rVV10 run on SnSSe (space group Ima2) (remark: doubtful) finished: mh* (harmonic average over directions) = 0.522 m_0
HSE06 hybrid DFT run on W3MoO12 (space group I4mm), at 12 GPa (remark: doubtful) finished: mh* (harmonic average over directions) = 1.476 m_0
vdW-DF3-opt2 run on MgY₂O₄ (space group Cmce) (remark: doubtful) finished: mh* (harmonic average over directions) = 1.783 m_0
r2SCAN+D3(BJ) run on CHF3 (space group P63), at 8 GPa (remark: doubtful) finished: mh* (harmonic average over directions) = 8.602 m_0